compound & symmetry & system & theory & off-diagonal share of the lattice thermal conductivity at room temperature in an MLIP-based BTE calculation [%] & 4ph share of the total scattering rate of heat-carrying phonons at room temperature (phonon BTE with an ML potential) [%] & MLIP-BTE mean free path Λ$_{50}$ at 50% thermal conductivity accumulation at room temperature [nm] & lattice thermal conductivity along the a axis at room temperature from the Boltzmann transport equation with a machine learning interatomic potential [W/(m·K)] & MLIP-based phonon thermal conductivity in the b direction at room temperature from Boltzmann transport theory [W/(m·K)] & MLIP-based BTE lattice thermal conductivity along c at room temperature [W/(m·K)] \\
\hline
trigonal ordered Mg$_{0.8}$Zn$_{0.2}$S & P3m1, trigonal & temperature: 300, grain: 20 & Boltzmann equation in PET-MAD, on a structure that the potential relaxed and DFT didn't & 15.15 & 11.1 & 6.9 & 2.88 & 2.88 & 1.71 \\
orthorhombic AuRbSnTe$_3$ & Ibam, orthorhombic & temperature: 300 & Boltzmann equation in PET-MAD, on a structure that the potential relaxed and DFT didn't & 41.85 & 19.5 & 6.6 & 0.22 & 0.21 & 0.39 \\
tetragonal LaOSbZn & P4/nmm, tetragonal & temperature: 300 & Boltzmann equation in PET-MAD, on a structure that the potential relaxed and DFT didn't & 4.10 & 15.7 & 11.4 & 3.72 & 3.72 & 1.15 \\
hexagonal Al$_4$Ba$_4$NaO$_{15}$Y$_3$ & P6$_3$mc, hexagonal & temperature: 300 & Boltzmann equation in PET-MAD, on a structure that the potential relaxed and DFT didn't & 27.35 & 4.3 & 24.9 & 1.79 & 1.79 & 2.37 \\
rhombohedral AlMg$_2$O$_6$Ta & R3, rhombohedral & temperature: 300 & Boltzmann equation in PET-MAD, on a structure that the potential relaxed and DFT didn't & 4.38 & 2.6 & 45.5 & 8.82 & 8.82 & 7.80 \\
orthorhombic CuO$_6$PdPt$_2$ & Cmmm, orthorhombic & temperature: 300 & Boltzmann equation in PET-OMat, on a structure that the potential relaxed and DFT didn't & 0.95 & 4.0 & 63.9 & 19.01 & 14.33 & 43.88 \\
rhombohedral ordered MgSe$_{0.5}$S$_{0.5}$ & R$\bar{3}$m, rhombohedral & temperature: 300 & Boltzmann equation in PET-MAD, on a structure that the potential relaxed and DFT didn't & 4.30 & 11.7 & 13.7 & 5.07 & 5.07 & 5.16 \\
TlCuIn6Se10 & P1 & temperature: 300 & Boltzmann equation in PET-MAD, on a structure that the potential relaxed and DFT didn't & 12.93 & 14.9 & 54.6 & 0.82 & 0.64 & 0.74 \\